Simulation summary

monoclinic RbKGeSeS2 (C2/m) was studied in r2SCAN+rVV10, where its mean atoms-in-molecules (AIM) basin volume for Rb equals 29.0 Å3, its mean atoms-in-molecules (AIM) basin volume for K equals 21.9 Å3, its mean atoms-in-molecules (AIM) basin volume for Ge equals 14.0 Å3, its mean atoms-in-molecules (AIM) basin volume for Se equals 42.3 Å3 and its mean atoms-in-molecules (AIM) basin volume for S equals 35.3 Å3.
Within r2SCAN+rVV10, triclinic C24H24Cl6Cu2N4O8 (P-1) is found to have an E_hull of 301 meV atom⁻¹, an atomization energy per atom of 4.70 eV/atom and a theoretical density of 1.86 g/cm³.
rhombohedral NaRa3PdO6 (R-3c) was studied in r2SCAN, where its saturation magnetisation μ_0M_s equals 0.062 T and its DOS spin polarization at E_F equals -98 %.
Within r2SCAN, cubic HfPdAuGa (F-43m) is found to have an absorption cross section per particle volume (C_abs/V) for a small sphere immersed in water, 400 to 700 nm of 20 μm²/μm³ and an absorption cross section per particle volume (C_abs/V) for a small sphere immersed in water, 700 to 1350 nm of 4.6 μm²/μm³.
monoclinic Ca2MoF8 (C2/m) was studied in r2SCAN+U, where its electron effective mass along [010] equals 0.66 m0.
Within HSE06, Ba3NpHf2O9 (P-3m1) is found to have a computed band gap of 3.7 eV.
Sr5Ge2Te2 (Cmce) was studied in r2SCAN+rVV10, where its stiffness matrix element C44 equals 28.4 GPa, its stiffness matrix element C55 equals 26.5 GPa and its stiffness matrix element C66 equals 18.3 GPa.
trigonal Zn4MnO5 (P3m1) was studied in r2SCAN+U, where its average Zn Bader charge equals 1.28 e, its average Mn Bader charge equals 1.43 e and its average O Bader charge equals -1.31 e.
rhombohedral KTlGa2Br8 (R-3) was studied in r2SCAN+rVV10, where its formation energy equals -1.2 eV/atom.
Within r2SCAN+rVV10, rhombohedral K4Pa3PuTe8 (R-3m) is found to have an electronic density of states at the Fermi level N(E_F) of 0.50 per eV per atom.
Within r2SCAN+rVV10, rhombohedral Y8Si3Te3S (R-3m) is found to have a bulk modulus of 65 GPa.
K3Ce2PuSe6 (C2/m) was studied in r2SCAN+rVV10 shifted to the HSE06 gap, where its computed blueshift of the absorption onset from the bandgap equals 0.42 eV, its direct absorption edge (α = 10 μm⁻¹) equals 4.26 eV, its α_direct at λ = 589 nm equals 0.00 per μm and its limiting efficiency of a 0.5-micrometre-thick solar cell based on the direct absorption spectrum equals 2.9 %.